First-principles data

PBEsol on HSE06 geometries gives H at an interstitial site paired with a N substitutional on O in hexagonal La₂O₃ (charge -1, spin 1/2, on the O site with 6 La at a mean 2.73 Å, about C3v symmetry, nucleus: La with 7 O at 2.30 to 2.78 Å, 4.6 Å from the atom with the most spin, mean of 3 alike) (remark: hardly checked against measurements for such a metal; this charge is never the stable one; the orbital term is left out, and may be large; the isotropic part lacks core polarization) an A_iso(¹³⁹La) of 17.6 MHz and a ¹³⁹La dipolar hyperfine term A_dip (A∥ = A_iso + 2A_dip) of -0.36 MHz.